Calculated properties

DD-RSH-CAM gives lithium in an interstitial position in tetragonal ZrSiO₄ in I4₁/amd (remark: a lower state may be missing; this method missed its lab check) a charge-state transition level (+/0) referenced to the VBM of 6.66 eV and a charge-state transition level (+/0) under the CBM of 1.32 eV. HSE06 on r2SCAN geometries gives an O atom (bonded to 1 Ga and 3 Zn; 3.62 Å from the defect) at interstitial H (charge +1; as a hydroxyl; nearest metals In at 2.4 Å, In at 2.7 Å, Zn at 2.8 Å, Ga at 2.8 Å and In at 2.9 Å) in glassy InGaZnO₄ (remark: such values missed their lab check; a learned potential made the glass) a nuclear quadrupole coupling constant C_Q of ¹⁷O of -2.56 MHz. r2SCAN predicts that interstitial H in cubic Y2O3 in Ia-3 (charge -1, atom: O with 4 Y at 2.21 to 2.29 Å, 2.5 Å from the defect) has an O Bader charge q (ground state) of -1.45 e and a Δq_Bader(O) relative to the pristine bulk of 0.02 e. r2SCAN gives interstitial H in amorphous In2O3 (mean over sites) (remark: a learned potential made the glass; not checked against measurements; the RPA puts such levels lower in energy; some of its traps are shallow in r2SCAN, and may ionise in a larger cell) a charge-state transition level (+/-) under the CBM of -1.24 eV and an E_CBM − ε(+1/-1), with any energy-lowering hop made in each charge state of -1.24 eV. r2SCAN+rVV10 gives an isolated Sn atom on unsupported graphene with a 21.8° tilt GB made up of five- and seven-membered rings (at the top of the penetration barrier) (remark: the spin state depends on the k-mesh) an atomic moment of tin by Hirshfeld analysis of 0.04 μB and a total magnetization of 1 μB. binary-encounter-Bethe (BEB) theory on Hartree-Fock orbitals with an ωB97M-V threshold predicts that gaseous InMe(NHMe) (name: methyl(methylamido)indium) (remark: not checked against measurements) has a total cross section for ionization by electron impact at 8 eV of 0.130 Å², a total cross section for ionization by electron impact at 10 eV of 0.599 Å², a total cross section for ionization by electron impact at 12 eV of 1.35 Å², a total cross section for ionization by electron impact at 15 eV of 2.56 Å², a total cross section for ionization by electron impact at 20 eV of 5.24 Å² and a total cross section for ionization by electron impact at 30 eV of 8.84 Å². rev-vdW-DF2 predicts that the F₂ adsorption complex on clean Mo(110) (coverage 0.89 per nm², reacted: split into 2 × F (on Mo), 1 F-F bond opened) (remark: the same calculation in r2SCAN+rVV10 missed its lab check) has a reactive adsorption energy from the gas (negative if exothermic) of -8.02 eV. CCSD(T)//ωB97X-D3(BJ) gives the gas-phase dissociation SiMe2Et → SiMe2 + C2H5 (remark: not checked against measurements) a bond dissociation energy at 0 K of 2.49 eV. r2SCAN+rVV10 gives one Sr atom on free-standing graphene with a four-atom hole (one C and its three neighbours) (remark: this method missed its lab check) a binding strength at the deepest site, measured from the isolated atom (positive if bound) of 4.39 eV, a ΔETS for atom permeation, referenced to the gas-phase atom of -2.38 eV, a most favourable site energy per Sr atom relative to bulk Sr of -2.41 eV, an energy relative to bulk Sr at the transition state for passing through of -0.40 eV, an energy of the most strongly bound site measured from the adatom state on the pristine sheet of -3.14 eV and a transition-state energy for passing through the sheet, relative to an adatom on the pristine sheet of -1.13 eV. scalar-relativistic MP2 predicts that a neutral Mg atom interacting with a neutral Ru atom in vacuum (lowest state found, classical two-body scattering using the repulsive portion of V(R), COM collision energy) (remark: not checked against measurements; less sure, as one determinant describes the pair poorly) has a diffusion cross section at 100 eV of 3.51 Å², a diffusion cross section at 300 eV of 2.09 Å², a diffusion cross section at 1000 eV of 1.02 Å² and a diffusion cross section at 3000 eV of 0.487 Å². r2SCAN+rVV10 gives an isolated slab with 7 metal-atom layers built from bulk non-polar Pbcn Hf₀.₅Zr₀.₅O₂ in the (011) orientation (Miller indices referred to a 4.9 × 5.7 × 5.2 Å cell, alternating Hf and Zr planes, clean surface) (remark: not checked against measurements) a ⟨q_Bader⟩ of cations in cation layer 1 (numbered from the higher-E_vac side) of 2.57 e, a ⟨q_Bader⟩ of cations in cation layer 2 (numbered from the higher-E_vac side) of 2.65 e, a ⟨q_Bader⟩ of cations in cation layer 3 (numbered from the higher-E_vac side) of 2.68 e, a ⟨q_Bader⟩ of cations in cation layer 4 (numbered from the higher-E_vac side) of 2.67 e, a ⟨q_Bader⟩ of cations in cation layer 5 (numbered from the higher-E_vac side) of 2.67 e and a ⟨q_Bader⟩ of cations in cation layer 6 (numbered from the higher-E_vac side) of 2.65 e. ωB97X-D3(BJ) predicts that the reactant complex of the gas-phase protolysis MoO2Cl2 + HN(CH3)2 → MoO2(N(CH3)2)Cl + HCl (total electron spin 0) has an entropy with respect to the infinitely separated reactants (298 K, 1 bar) of -174.6 J/(mol K) and a net Hirshfeld charge on the first reactant moiety of -0.27 e. B2GP-PLYP-D3(BJ)//ωB97X-D3(BJ) gives the gas-phase dissociation HfF4(NHMe2) → HfF4 + HNMe2 (remark: not checked against measurements) a bond dissociation energy at 0 K of 1.28 eV. PBEsol on rescaled r2SCAN geometries gives a freestanding (100) thin film (t = 0.77 nm) of cubic Ir in Fm3̄m (4 atomic planes, ordered array of 6.7 H adatoms per nm² on the upper surface, at 300 K, current flow in the [001] direction) (remark: not checked against measurements) a conductance per unit width in the ballistic limit of 17.6 G₀/nm, a ballistic conductance normalised to cross-sectional area of 1.78 ×10¹⁵ S/m², a (G_bal/A)/(G_bal/A)_bulk of 0.866, an electrical conductivity normalized to the bulk value for the same constant relaxation time of 0.541 and a ballistic conductance normalised by that of the bare film for the same transport direction of 0.795. RPBE predicts that tetragonal Al₂Zn₂Ca in I4/mmm (remark: not checked against measurements) has a product of bulk resistivity and electron mean free path for current along a, with constant mean free path of 11.6 ×10⁻¹⁶ Ω m², a ρ₀λ product along c (constant mean free path approximation) of 12.9 ×10⁻¹⁶ Ω m² and a product of bulk resistivity and electron mean free path, averaged over current directions, with constant mean free path of 12.0 ×10⁻¹⁶ Ω m². ωB97M-V/SMD//B3LYP-D4 with 12 explicit outer waters predicts that the aqueous equilibrium [MoF2(OH)2(H2O)2] + HF ⇌ [MoF3(OH)(H2O)2] + H2O (remark: not checked against measurements, and ωB97M-V/SMD's mean absolute error on binding constants is 1.8 log units) has a decadic logarithm of Keq at 25 °C of 3.5 and a ΔrG° at 25 °C of -20.0 kJ mol⁻¹. optB88-vdW//rev-vdW-DF2 gives *RuO₂ → *RuO + *O on Ru(0001) predosed with iodine to 5.9 atoms nm⁻² (in-plane cell area 1.02 nm²) (remark: the same calculation in rev-vdW-DF2 missed its lab check on clean surfaces' barriers; the barrier may be too high, as the path starts above the reactants' lowest state) an activation energy from the adsorbed reactant of 0.32 eV, a reverse activation barrier from the separately adsorbed products of 0.88 eV and a change in transition-state energy from the clean surface, with both energies relative to the gas of 1.10 eV. TASK gives oxygen-vacancy–nitrogen complex near the interface of an amorphous HfO₂ film on amorphous In₂O₃ (5.4 Å into the a-HfO₂ from interface 1) (remark: one site in one model; a metastable level in HSE06; includes a wider rearrangement of the stack; the same calculation in HSE06 missed its lab check) an ε(+3/+2) − E_VBM, a-In₂O₃ of 1.23 eV, an ε(+2/+1) − E_VBM, a-In₂O₃ of 0.79 eV and an ε(+1/0) − E_VBM, a-In₂O₃ of 1.58 eV. B2GP-PLYP-D3(BJ)//ωB97X-D3(BJ) predicts that the gas-phase dissociation InMe(OH)2 → In(OH)2 + CH3 (remark: not checked against measurements) has a bond dissociation energy at 0 K of 2.60 eV. TASK predicts that an N vacancy near the interface of Si3N4 on the polar faces of GaN (4.0 Å into the amorphous Si3N4 from interface 2, the N face, (000-1), of GaN against Si3N4, at a site bonded to 3 Si) (remark: one site in one model; one charge is only metastable; the same calculation in HSE06 missed its lab check) has a +1/0 trap level above the GaN valence band edge of 3.42 eV. r2SCAN+rVV10 predicts that the band of the rock of SiH3 bonded to Si (2 modes per cell) at the reacting site after the step Si2H6(g) → Si2H5* + H* (at two bonded surface atoms (bare Ge and bare Ge)) on otherwise H-covered Si(110) (1.3 nm² cell) (remark: the product may have lower forms) has a lowest harmonic frequency in the band of 505 cm^-1, a max. harmonic freq. in the band of 517 cm^-1, a harmonic infrared absorption frequency for surface-normal polarisation of 505 cm^-1 and a harmonic IR band position for light polarized parallel to the surface of 511 cm^-1. ωB97X-D3(BJ) predicts that gaseous Sn(OEt) (name: ethoxotin) has a Hirshfeld charge of the tin atom of 0.27 e, a Hirshfeld charge of the OEt ligand of -0.27 e, a Hirshfeld spin density on Sn of 0.93 and an ethoxy group spin population (Hirshfeld) of 0.07. PBEsol gives amorphous AuAl2 (melt-quenched) (remark: a learned potential made the glass) a mass-to-volume ratio m/V of 7.86 g/cm³ and a volume change from the Fm-3m crystal with as many atoms (uncertain by 0.5 points or more) of -1.8 %. LDA predicts that perovskite SrTiO₃:Zr (1 Zr_Ti per 4 f.u.) ((001) layer strained to match SrMoO₃ in plane, space group P1, pseudocubic setting with a ≤ b) (remark: the same calculation in r2SCAN+rVV10 missed its lab check; for one orientation of the dopants; the cell is polar, so this may be a frozen ferroelectric's response; r2SCAN+rVV10 missed a lab check of how strain shifts anatase's soft mode; omits the quantum motion that keeps real SrTiO3 non-polar) has a frequency of the soft mode polarized along a of 91 cm^-1, a b-axis soft-mode frequency of 33 cm^-1, a soft-mode frequency (E ∥ c) of 156 cm^-1, an a-axis soft-mode contribution normalized to the a-axis ionic dielectric constant of 0.14, a fraction of the b-axis ionic permittivity due to the soft mode of 0.13 and a relative contribution of the soft mode to the lattice dielectric constant along c of 0.16. PBEsol predicts that wurtzite AlN with 16.7% In and 16.7% Gd on the cation sublattice (stress-free, Al₃₂In₈Gd₈N₄₈ SQS supercell, one configuration) (remark: the same calculation in r2SCAN+rVV10 missed its lab check) has a squared thickness-mode coupling factor k_t² of 7.7 %. DD-r2SCAN predicts that the oxygen-vacancy pair (O_C–Va_C) in 3C-SiC (charge-state-specific ground-state geometry) (remark: not checked against measurements) has a charge-state transition level (2+/+) referenced to the VBM of 1.45 eV, a pressure derivative of the (+2/+1) level position above the valence-band maximum of -3 meV/GPa and a pressure derivative of the (+2/+1) level depth below the conduction-band minimum of 1 meV/GPa. ωB97M-V//ωB97X-D3(BJ) gives the gas-phase dissociation InH(NEtMe)⁻ → InH⁻ + NEtMe (remark: not checked against measurements) a reaction energy for dissociation at 0 K of 2.44 eV. HSE06 predicts that V_O + 2 F near the a-Al₂O₃/a-SiO₂ interface (1.2 Å into the a-Al₂O₃ from interface 1) (remark: one site in one model; a nearby site is lower; a lower state of another sort isn't counted; includes a wider rearrangement of the stack; a lower structure may be missing; not checked against measurements) has a binding energy against dissociation into 2 free F atoms (positive = bound), at EF = EV of amorphous Al₂O₃ of 5.80 eV and a binding energy against dissociation into 2 free F atoms (positive = bound), at EF = EV + Eg/2 of amorphous Al₂O₃ of 11.24 eV. r2SCAN predicts that an O atom (bonded to 3 In; 3.17 Å from the defect) at an O vacancy (charge 0; the missing O was bonded to 3 In and 1 Ga; nearest metals Ga at 1.5 Å, In at 1.8 Å, In at 2.4 Å, In at 3.3 Å and Ga at 3.3 Å) in amorphous In-Ga-O with In:Ga = 3:1 (remark: not checked against measurements; a learned potential made the glass; with the core hole its sign may differ) has an O 1s binding energy shift without final-state effects, relative to the O average in the defect-free film of -0.45 eV and an O 1s BE shift (initial state only, same atom, defective minus pristine) of -0.53 eV. ωB97X-D3(BJ) gives the gas-phase adduct of NbBr₅ with SiH₃N(CH₃)₂ preceding ligand exchange to Nb(N(CH₃)₂)Br₄ and SiH₃Br (total electron spin 0) an entropy with respect to the infinitely separated reactants (298 K, 1 bar) of -199.9 J/(mol K) and a net Hirshfeld charge on the first reactant moiety of -0.09 e. r2SCAN predicts that orthorhombic HfO₂ (space group Pbca, antipolar) (in-plane cell vectors of the polar phase's (111) plane scaled by 0% biaxial strain, own orientation of lowest energy) (remark: not checked against measurements) has a ΔE relative to the polar Pca2_1 film of -15.3 meV per formula unit. LAK on r2SCAN geometries gives an O atom (bonded to 3 In and 1 Ga; 3.32 Å from the defect) at interstitial H (charge -1; as H on metal; nearest metals In at 1.8 Å, In at 1.9 Å, Ga at 3.1 Å, Ga at 3.3 Å and In at 3.3 Å) in amorphous In-Ga-Zn oxide (In:Ga:Zn = 10:1:1) (remark: such values missed their lab check; a learned potential made the glass; usually not the lowest form at this charge; includes a lasting rearrangement of the glass) a nuclear quadrupole coupling constant C_Q of ¹⁷O of -2.43 MHz.